First-principles data

Calculations on PuOs2Si2 (I4/mmm) with PET-OMat-S (machine-learned potential) yield a formation energy of -0.59 eV/atom.

With GGA-PBEsol, we obtain for Cd5SnS5Te (P3m1) a formation energy of -0.41 eV/atom.

Calculations on MnCo4Al5 (P4/mmm) with AM05 (remark: doubtful: it includes the strain energy of another functional's geometry) yield a formation energy of -0.51 eV/atom.

Calculations on TaW2SiGe (Pmc21) with r²SCAN yield a formation energy of 0.03 eV/atom.

With PET-OMat-S+D3(BJ) (machine-learned potential), we obtain for Sn4SiS4Se6 (P3m1) a formation energy of -0.40 eV/atom.

Calculations on NbIrCo (P63/mmc) with r²SCAN yield a formation energy of -0.36 eV/atom.

With LDA, we obtain for VZr2Pt2S10 (P-3m1) (remark: doubtful: it includes the strain energy of another functional's geometry) a formation energy of -1.11 eV/atom.

With r²SCAN, we obtain for Sr2UMgO6 (Fm-3m) a formation energy of -3.26 eV/atom.